Computed values

Compound & Symmetry & Theory & Remark & Result & expt. \\
\hline
Br$_{7}$Li$_{3}$Pd$_{2}$ & P-1, #2 & r²SCAN+rVV10 & - & largest atomic magnetic moment 0.99 μ_B; magnetic polarization J 0.00 T; energy gain of the FM state over the most stable alternative spin configuration -87 meV per magnetic atom & - \\
AgAsMn & P4/nmm, #129 & r²SCAN+rVV10 & - & largest atomic magnetic moment 3.96 μ_B; magnetic polarization J 0.00 T; energy gain of the FM state over the most stable alternative spin configuration -386 meV per magnetic atom & - \\
BaLaSb & I4/mmm, #139 & r²SCAN+rVV10 & the magnetic order is undecided & largest atomic magnetic moment 0.37 μ_B; magnetic polarization J 0.08 T; abs(P(E$_{F}$)) 38 %; energy gain of the FM state over the most stable alternative spin configuration 1.2 meV per magnetic atom & - \\
vanadium(II) oxide (VO) & Pmmn, #59 & r²SCANh & - & largest atomic magnetic moment 2.14 μ_B; magnetic polarization J 0.00 T; energy gain of the FM state over the most stable alternative spin configuration -370 meV per magnetic atom & - \\
Nb12SnGe2Te & Fm-3 & r2SCAN & - & largest atomic magnetic moment 0.05 μ_B; magnetic polarization J 0.04 T; abs(P(E$_{F}$)) 23 % & - \\
AlB$_{4}$Co$_{4}$ & Immm, #71 & r2SCAN & the magnetic order is undecided & largest atomic magnetic moment 0.34 μ_B; magnetic polarization J 0.00 T; abs(P(E$_{F}$)) 0.0 %; energy gain of the FM state over the most stable alternative spin configuration -2 meV per magnetic atom & - \\
PbTiS2 & R-3m & r2SCAN & the magnetic order is undecided & largest atomic magnetic moment 0.38 μ_B; magnetic polarization J 0.07 T; abs(P(E$_{F}$)) 29 %; energy gain of the FM state over the most stable alternative spin configuration 1 meV per magnetic atom & - \\
Co$_{2}$NaO$_{4}$Y & P4/mmm, #123 & r2SCAN & - & largest atomic magnetic moment 0.91 μ_B; magnetic polarization J 0.00 T; energy gain of the FM state over the most stable alternative spin configuration -60 meV per magnetic atom & - \\
O$_{3}$SrW & Pm-3m, #221 & r2SCAN & - & largest atomic magnetic moment 0.55 μ_B; magnetic polarization J 0.00 T; abs(P(E$_{F}$)) 0.0 %; energy gain of the FM state over the most stable alternative spin configuration -11 meV per magnetic atom & - \\
ThMn3Al2 & Cmmm & r2SCAN & - & largest atomic magnetic moment 3.51 μ_B; magnetic polarization J 0.37 T; abs(P(E$_{F}$)) 6 %; energy gain of the FM state over the most stable alternative spin configuration -105 meV per magnetic atom & - \\
Tc4Fe2GeSb & R-3m & r2SCAN & - & largest atomic magnetic moment 2.89 μ_B; magnetic polarization J 0.00 T; abs(P(E$_{F}$)) 0.0 %; energy gain of the FM state over the most stable alternative spin configuration -12 meV per magnetic atom & - \\
Mn$_{3}$Pt & P-4m2, #115 & r2SCAN & - & largest atomic magnetic moment 3.86 μ_B; magnetic polarization J 0.00 T; abs(P(E$_{F}$)) 0.0 %; energy gain of the FM state over the most stable alternative spin configuration -234 meV per magnetic atom & Mn3Pt (cubic, Pm-3m): ordered moment = 3 μB (for Mn, 77 K) \\
TiVH3 & Cmmm & r2SCAN & - & largest atomic magnetic moment 1.14 μ_B; magnetic polarization J 0.00 T; abs(P(E$_{F}$)) 0.0 %; energy gain of the FM state over the most stable alternative spin configuration -69 meV per magnetic atom & - \\
LiRu$_{2}$Sn & Fm-3m, #225 & r2SCAN & - & largest atomic magnetic moment 0.68 μ_B; magnetic polarization J 0.28 T; abs(P(E$_{F}$)) 65 %; energy gain of the FM state over the most stable alternative spin configuration 8.8 meV per magnetic atom & - \\
CrISe & P4$_{2}$/mmc, #131 & r²SCAN+rVV10 & - & largest atomic magnetic moment 2.97 μ_B; magnetic polarization J 0.45 T; energy gain of the FM state over the most stable alternative spin configuration 8.7 meV per magnetic atom & - \\
BaN$_{2}$Nb & P4/nmm, #129 & r2SCAN & the magnetic order is undecided & largest atomic magnetic moment 0.07 μ_B; magnetic polarization J 0.06 T; abs(P(E$_{F}$)) 19 % & - \\
FeRh$_{3}$ & Pm-3m, #221 & r2SCAN & - & largest atomic magnetic moment 3.36 μ_B; magnetic polarization J 0.00 T; abs(P(E$_{F}$)) 0.0 %; energy gain of the FM state over the most stable alternative spin configuration -17 meV per magnetic atom & - \\
manganese germanium phosphide (MnGeP$_{2}$) & I-42d, #122 & r²SCAN+rVV10 & - & largest atomic magnetic moment 3.88 μ_B; magnetic polarization J 0.00 T; energy gain of the FM state over the most stable alternative spin configuration -212 meV per magnetic atom & - \\
AcNi$_{2}$ & I4$_{1}$/amd, #141 & r2SCAN & the magnetic order is undecided & largest atomic magnetic moment 0.13 μ_B; magnetic polarization J 0.04 T; abs(P(E$_{F}$)) 17 %; energy gain of the FM state over the most stable alternative spin configuration 0.0 meV per magnetic atom & - \\
B$_{4}$Mn$_{3}$ & Immm, #71 & r2SCAN & - & largest atomic magnetic moment 2.45 μ_B; magnetic polarization J 1.44 T; abs(P(E$_{F}$)) 14 %; energy gain of the FM state over the most stable alternative spin configuration 34 meV per magnetic atom & ordered moment = 0.44 μB (powder, for Mn, Mn at 4(g) site, neutron diffraction) \\
Ba$_{7}$Mg & P4/mmm, #123 & r2SCAN & - & largest atomic magnetic moment 0.13 μ_B; magnetic polarization J 0.01 T; abs(P(E$_{F}$)) 20 %; energy gain of the FM state over the most stable alternative spin configuration 70 meV per magnetic atom & - \\
CeCoSi$_{3}$ & I4mm, #107 & r2SCAN & - & largest atomic magnetic moment 0.65 μ_B; magnetic polarization J 0.00 T; abs(P(E$_{F}$)) 0.0 %; energy gain of the FM state over the most stable alternative spin configuration -9 meV per magnetic atom & - \\
Te$_{4}$Ti$_{5}$ & I4/m, #87 & r²SCAN+rVV10 & - & largest atomic magnetic moment 0.75 μ_B; magnetic polarization J 0.00 T; abs(P(E$_{F}$)) 0.0 %; energy gain of the FM state over the most stable alternative spin configuration -11.6 meV per magnetic atom & - \\
NiSnF6 & R-3 & r²SCAN+U & - & largest atomic magnetic moment 1.76 μ_B; magnetic polarization J 0.00 T; energy gain of the FM state over the most stable alternative spin configuration -1 meV per magnetic atom & - \\
antiperovskite Mn$_{3}$NZn & - & r2SCAN & - & largest atomic magnetic moment 3.02 μ_B; magnetic polarization J 0.00 T; abs(P(E$_{F}$)) 0.0 %; energy gain of the FM state over the most stable alternative spin configuration -23 meV per magnetic atom & ordered moment = 1 μB (cubic, for Mn, 4.2 K, Mn II site) \\
B$_{2}$CaNi$_{2}$ & I4/mmm, #139 & r2SCAN & - & largest atomic magnetic moment 0.18 μ_B; magnetic polarization J 0.08 T; abs(P(E$_{F}$)) 16 %; energy gain of the FM state over the most stable alternative spin configuration 0.0 meV per magnetic atom & - \\
ThNi5H & P3m1 & r2SCAN & the magnetic order is undecided & largest atomic magnetic moment 0.12 μ_B; magnetic polarization J 0.06 T; abs(P(E$_{F}$)) 51 %; energy gain of the FM state over the most stable alternative spin configuration 1 meV per magnetic atom & - \\
BaP & Fm-3m, #225 & r2SCAN & - & largest atomic magnetic moment 0.73 μ_B; magnetic polarization J 0.16 T; abs(P(E$_{F}$)) 96 %; energy gain of the FM state over the most stable alternative spin configuration 7.5 meV per magnetic atom & - \\
manganese monoselenide (MnSe) & P6$_{3}$/mmc, #194 & r²SCAN+rVV10 & - & largest atomic magnetic moment 4.33 μ_B; magnetic polarization J 0.00 T; energy gain of the FM state over the most stable alternative spin configuration -138 meV per magnetic atom & - \\
S$_{2}$SeTi$_{2}$ & C2/m, #12 & r2SCAN & the magnetic order is undecided & largest atomic magnetic moment 0.36 μ_B; magnetic polarization J 0.00 T; abs(P(E$_{F}$)) 0.0 %; energy gain of the FM state over the most stable alternative spin configuration -1.3 meV per magnetic atom & - \\
Ti4CuH5 & I-4m2 & r2SCAN & - & largest atomic magnetic moment 0.25 μ_B; magnetic polarization J 0.00 T; abs(P(E$_{F}$)) 0.0 %; energy gain of the FM state over the most stable alternative spin configuration -7 meV per magnetic atom & - \\
Lu5YNiCu3 & Cm & r2SCAN & - & largest atomic magnetic moment 0.11 μ_B; magnetic polarization J 0.06 T; abs(P(E$_{F}$)) 7 % & - \\